DyCrTeO6 (P-31c, No. 163); r2SCAN+U and HSE06; static dielectric constant 12
Sr7Mn4O13 (P21/c, No. 14); r2SCAN+U and HSE06; static dielectric constant 15